First-principles data

Formula  Space group  System  Functional  Remark  Result
Ge3Si  P3m1  +6.75% shear strain between [0001] and [11-20]  PET-OMat-S (machine-learned potential)  -  energy relative to the unstrained cell 13.07 meV/atom; shear stress 2.723 GPa
ordered Mg0.5Zn0.5O  R-3m  -0.8% biaxial strain parallel to (0001)  LDA  -  energy relative to the unstrained cell 1.425 meV/atom; mean in-plane stress, positive in tension -3.080 GPa
C3Si  P-4m2  +2% biaxial strain parallel to (001)  RPBE  -  energy relative to the unstrained cell 11.17 meV/atom; mean in-plane stress, positive in tension 10.68 GPa
BaHfN2  R3m  +2.4% biaxial strain parallel to (0001)  r2SCAN  -  energy relative to the unstrained cell 12.97 meV/atom; mean in-plane stress, positive in tension 4.256 GPa
PbGe  P63mc  +1.5% biaxial strain parallel to (11-20)  PET-OMAD-S (machine-learned potential)  -  energy relative to the unstrained cell 2.579 meV/atom; mean in-plane stress, positive in tension 0.913 GPa
Sn3ZnO4  Pmm2  -0.75% biaxial strain in the (001) plane  PBE+D3(BJ)  -  energy relative to the unstrained cell 1.100 meV/atom; mean in-plane stress, positive in tension -1.138 GPa
Cd6S3SeTe2  P3m1  +3% biaxial strain parallel to (0001)  Stillinger-Weber (force field)  -  energy relative to the unstrained cell 15.48 meV/atom; mean in-plane stress, positive in tension 2.881 GPa
FeRuCo3Ni3  P-4m2  ε_[100] = -1%, uniaxial  MACE-MPA-0 (machine-learned potential)  -  energy relative to the unstrained cell 0.583 meV/atom; uniaxial stress, positive in tension -1.600 GPa
CdZnO2  P-4m2  +1.5% uniaxial strain along [100], other dimensions held  PBE  -  energy relative to the unstrained cell 1.456 meV/atom; uniaxial stress, positive in tension 2.344 GPa
Al2B3N4P  Imm2  sheared by +2.25% between the [001] and [100] axes  PBE  -  energy relative to the unstrained cell 2.853 meV/atom; shear stress 4.561 GPa
ordered Hf0.5Zr0.5WP2  Pmm2  -2.25% biaxial strain parallel to (010)  r2SCAN  -  energy relative to the unstrained cell 17.80 meV/atom; mean in-plane stress, positive in tension -7.911 GPa
ordered W0.5Mo0.5SSe  P3m1  ε_[11-20] = +1%, uniaxial  PET-OMAD-S+D3(BJ) (machine-learned potential)  -  energy relative to the unstrained cell 1.069 meV/atom; uniaxial stress, positive in tension 2.005 GPa
Ge2BiSb3Te8  Cm  ε_[010] = -3%, uniaxial  PBEsol  -  energy relative to the unstrained cell 3.027 meV/atom; uniaxial stress, positive in tension -1.295 GPa
hexagonal gallium(II) sulfide  -  +4.5% biaxial strain parallel to (0001), zero out-of-plane strain  LDA  -  energy relative to the unstrained cell 37.07 meV/atom; mean in-plane stress, positive in tension 5.770 GPa
KMgSb  P4/nmm  -4.5% biaxial strain parallel to (110)  r2SCAN+D4  -  energy relative to the unstrained cell 35.57 meV/atom; mean in-plane stress, positive in tension -3.306 GPa
Ba3SrTa2O9  P-3m1  -4.5% biaxial strain parallel to (0001), zero out-of-plane strain  MACE-MPA-0 (machine-learned potential)  -  energy relative to the unstrained cell 61.22 meV/atom; mean in-plane stress, positive in tension -15.11 GPa
carbon (C)  -  nanosheet, +1.6% in-plane biaxial strain  PBEsol  -  energy relative to the unstrained cell 17.00 meV/atom; mean in-plane stress, positive in tension 6.257 N/m
KLiSe  P4/nmm  ε_[100] = +0.8%, uniaxial  PBEsol  -  energy relative to the unstrained cell 0.180 meV/atom; uniaxial stress, positive in tension 0.354 GPa
ZrSnSSe3  P3m1  +1% biaxial strain parallel to (0001)  CHGNet 0.3.0+D3(BJ) (machine-learned potential)  -  energy relative to the unstrained cell 0.763 meV/atom; mean in-plane stress, positive in tension 0.536 GPa
Nb3Mo3Co7  R3m  +2% axial strain along [0001] at fixed cross-section  MACE-MPA-0 (machine-learned potential)  -  energy relative to the unstrained cell 5.641 meV/atom; uniaxial stress, positive in tension 6.702 GPa
zinc-blende boron phosphide  F-43m  ε_[111] = -0.5%, uniaxial  PBE+D3  -  energy relative to the unstrained cell 0.364 meV/atom; uniaxial stress, positive in tension -1.989 GPa
Sr2TiMnO6  Fm-3m  +3.6% shear strain between [001] and [110]  MACE-MPA-0+D3(BJ) (machine-learned potential)  -  energy relative to the unstrained cell 4.662 meV/atom; shear stress 3.593 GPa
Ti3Hf2C2N3  Imm2  +2% biaxial strain in the (001) plane, other dimensions held  r2SCAN  doubtful  energy relative to the unstrained cell 16.74 meV/atom
Cd4SSe2Te  P3m1  -1% biaxial strain in the (0001) plane  PBEsol  -  energy relative to the unstrained cell 1.665 meV/atom; mean in-plane stress, positive in tension -0.794 GPa